Ni2SiGe2 (space group P63/mmc) / DFT (PBE) / maximum spin magnetic moment on a single atom 0.000 μ_B
VNbN2 (space group P3m1), (0001) in-plane biaxial strain of +0.5% / DFT (PBE) / density of electronic states g(E) within roughly 0.2 eV on either side of the Fermi level 0.403 states/eV per atom / total energy per atom referenced to zero strain 0.909 meV per atom / average of the two in-plane principal stresses (tension taken as positive) 3.143 GPa
AlIn3Sb2As2 (space group C2) / PET-OMAD-S (machine-learned potential) / volume 29.8 Å³/atom
SnZrGe4Si2O16 (space group Cm), -2.4% strain applied along the [001] axis / HSE06@PBE / calculated lowest direct bandgap 4.137 eV
RuNbO4 (space group Cmmm) / PET-OMat-S (machine-learned potential) / bulk elastic modulus 215 GPa
CdI2, sheet / DFT (PBE) / average in-plane Young's modulus of the sheet 19.98 N/m
VTiHf2O8 (space group C2/m), (001) in-plane biaxial strain of -0.8% / DFT (PBEsol) / longest O bond length in the first coordination shell 2.076 angstrom / strain perpendicular to the (001) plane 1.037 %
Sc4InN5 (space group C2/m) / PET-MAD-S 1.6 (machine-learned potential) / ΔH_f -1.76 eV atom⁻¹
Zn3Cd2Mg2O7 (space group R3m), (0001) in-plane biaxial strain of -2.4% / DFT (PBE) / volume 13.1 Å³/atom
SnMg2SiAs4 (space group C2) / DFT (PBE) / volume 26.2 Å³/atom
CoSi2 (space group P6/mmm) / WC / density of electronic states g(E) within roughly 0.2 eV on either side of the Fermi level 1.011 states/eV per atom
TaS2 (space group R-3m) / PET-OMat-S (machine-learned potential) (remark: doubtful: it includes the strain energy of another functional's geometry) / ΔH_f -1.02 eV atom⁻¹; vs lab value: TaS2 (hexagonal): formation enthalpy = -354 kJ/mol, or -1.223 eV/atom (298 K)
SnHgAgMg (space group F-43m) / PET-OMAD-S (machine-learned potential) / ΔH_f -0.07 eV atom⁻¹
ZrSiC2 (space group P3m1), (0001) in-plane biaxial strain of -1.6% / r2SCAN meta-GGA / volume 13.0 Å³/atom
MoNb (space group Cmmm) / DFT (PBEsol) / volume 16.3 Å³/atom
Hf2Ti3C2N3 (space group Imm2), (001) in-plane biaxial strain of +2% / MACE-MPA-0 (machine-learned potential) / total energy per atom referenced to zero strain 15.00 meV per atom / average of the two in-plane principal stresses (tension taken as positive) 10.83 GPa